Calculated properties

ZrTiCo2 in P4/mmm | DFT-r2SCAN | states at the Fermi level per eV per atom of its element (Zr 4d) 0.78 | states at the Fermi level per eV per atom of its element (Ti 3d) 0.67 | states at the Fermi level per eV per atom of its element (Co 3d) 0.21
monoclinic Ba<sub>8</sub>PdIn<sub>2</sub> in C2/m | DFT-r2SCAN | states at the Fermi level per eV per atom of its element (Ba 5d) 0.37 | states at the Fermi level per eV per atom of its element (Pd 4d) 0.041 | states at the Fermi level per eV per atom of its element (In 5s) 0.009 | states at the Fermi level per eV per atom of its element (In 5p) 0.44
Y6PdP2Se3 in C2/m | DFT-r2SCAN | states at the Fermi level per eV per atom of its element (Y 4d) 0.75 | states at the Fermi level per eV per atom of its element (Pd 4d) 0.10 | states at the Fermi level per eV per atom of its element (P 3p) 0.070 | states at the Fermi level per eV per atom of its element (Se 4p) 0.075
orthorhombic La<sub>4</sub>InN in Cmcm | DFT-r2SCAN | states at the Fermi level per eV per atom of its element (La 5d) 0.88 | states at the Fermi level per eV per atom of its element (La 4f) 0.085 | states at the Fermi level per eV per atom of its element (In 5s) 0.007 | states at the Fermi level per eV per atom of its element (In 5p) 0.19 | states at the Fermi level per eV per atom of its element (N 2p) 0.055
tetragonal TiPt<sub>2</sub>Au in P4/mmm | DFT-r2SCAN | states at the Fermi level per eV per atom of its element (Ti 3d) 0.72 | states at the Fermi level per eV per atom of its element (Pt 5d) 0.16 | states at the Fermi level per eV per atom of its element (Au 5d) 0.039
monoclinic La<sub>6</sub>Bi<sub>3</sub>Sb<sub>2</sub>Se in C2/m | r²SCAN+rVV10 | states at the Fermi level per eV per atom of its element (Se 4p) 0.030
rhombohedral LaNi<sub>3</sub> in R-3m | DFT-r2SCAN | states at the Fermi level per eV per atom of its element (La 5d) 0.39 | states at the Fermi level per eV per atom of its element (La 4f) 0.044 | states at the Fermi level per eV per atom of its element (Ni 3d) 0.99
TaCoB4 in P6/mmm | DFT-r2SCAN | states at the Fermi level per eV per atom of its element (Ta 5d) 0.24 | states at the Fermi level per eV per atom of its element (Co 3d) 0.48 | states at the Fermi level per eV per atom of its element (B 2p) 0.060
tetragonal Mn<sub>14</sub>FeCo in P4/mmm | DFT-r2SCAN | states at the Fermi level per eV per atom of its element (Mn 3d) 0.50 | states at the Fermi level per eV per atom of its element (Fe 3d) 0.53 | states at the Fermi level per eV per atom of its element (Co 3d) 0.33
orthorhombic Y<sub>4</sub>RuGe<sub>8</sub> in Pmm2 | DFT-r2SCAN | states at the Fermi level per eV per atom of its element (Y 4d) 0.50 | states at the Fermi level per eV per atom of its element (Ru 4d) 1.29 | states at the Fermi level per eV per atom of its element (Ge 4s) 0.024 | states at the Fermi level per eV per atom of its element (Ge 4p) 0.34
tetragonal ZrPd<sub>14</sub>In in P4/mmm | DFT-r2SCAN | states at the Fermi level per eV per atom of its element (Zr 4d) 0.25 | states at the Fermi level per eV per atom of its element (Pd 4d) 0.83 | states at the Fermi level per eV per atom of its element (In 5s) 0.089 | states at the Fermi level per eV per atom of its element (In 5p) 0.29
orthorhombic Pd<sub>4</sub>GeSi in Pnma | DFT-r2SCAN | states at the Fermi level per eV per atom of its element (Pd 4d) 0.12 | states at the Fermi level per eV per atom of its element (Ge 4s) 0.059 | states at the Fermi level per eV per atom of its element (Ge 4p) 0.27 | states at the Fermi level per eV per atom of its element (Si 3p) 0.25